Computed values

* hexagonal sodium antimonide (P63/mmc, #194), Cd on the Na site (9-fold site), sublattice concentration 1/18: WC (remark: doubtful) net spin moment of the cell 0.000 μB, largest spin moment on one atom 0.000 μB
* Ge2SiN4 (I-42d, #122), neutral N vacancy defect, 28-atom supercell: PBEsol+D3 (remark: doubtful: the moment doesn't fit the electron count, so bands are partly filled on this k-mesh) net spin moment of the cell 0.810 μB, largest spin moment on one atom 0.119 μB
* ordered Ta0.5Nb0.5Co2 (F-43m, #216), neutral Ta vacancy defect, 24-atom supercell: PBEsol (remark: doubtful) net spin moment of the cell 0.030 μB, largest spin moment on one atom 0.003 μB, spin polarisation near the Fermi level -7.84 %
* MoTiS3Te (P3m1, #156), neutral S vacancy defect (site 2 of 3), 24-atom supercell: r2SCAN (remark: doubtful) net spin moment of the cell 0.001 μB